SrPbCl6 (R-3)
functional: PET-MAD-S 1.6 (machine-learned potential)
formation energy: -1.54 eV/atom